Calculated properties

* C replacing O, with added F, close to the interface of the a-SiO2/a-InGaZnO4 heterostructure, model no. 2, 3.7 angstroms inside the InGaZnO4 (amorphous) from interface 1: HSE (remark: one site in one model; one charge is only metastable; includes a wider rearrangement of the stack; an unsure charge correction; this method missed its lab check) (+5/+4) charge transition level above the VBM of amorphous InGaZnO4 4.80 eV
* substitutional Sn on an Ga site with added F near the amorphous Al2O3/amorphous InGaZnO4 interface, 0.6 angstroms inside the InGaZnO4 (amorphous) from interface 1: TASK (remark: one site in one model; one charge is only metastable; the passivant doesn't stay bonded at the defect; includes a wider rearrangement of the stack; its depth differs with its charge; the same calculation in HSE06 missed its lab check) (+1/0) charge transition level above the VBM of amorphous InGaZnO4 -1.98 eV